Simulation summary

Pb2AuNi (P-3m1) (-3.6% biaxial strain parallel to (10-10), zero out-of-plane strain) was studied in N12-SX, where its calculated Eg equals 0.0 eV.